AgEuFSe(100) (space group P4/nmm), 10.2-Å-thick slab by r2SCAN (remark: doubtful) -> vacuum work function 3.1 eV